First-principles data

compound  case  theory  remark  Arrhenius activation energy of the reaction from the adsorbed state at 250 °C [eV]  decadic logarithm of the rate coefficient in s⁻¹ for reaction out of the adsorbed state at 250 °C  log10 of the backward rate constant (s⁻¹) at 250 °C  E_a for desorption of the gaseous product (Arrhenius, 250 °C) [eV]  base-10 logarithm of the product desorption rate constant in s⁻¹ at 250 °C  decadic logarithm of the reaction probability per incident molecule at 250 °C
a-HfO2 with a surface OH coverage of 6.7 per nm²  reaction O-H* + InMe3 → O-InMe2* + CH4 (InMe3 = trimethylindium) at a full inhibitor layer of butanethiol (bound by BuSH + OH* → C4H9S* + H2O; 3.3 per nm²), supercell area 1.19 nm², p_gas = 10 Pa  transition-state theory on HSE06-D3(BJ)//r²SCAN+rVV10  not checked against measurements; one patch of a glass that a learned potential made; with estimated vibrations  0.72  6.3  -6.5  0.04  12.5  -3.7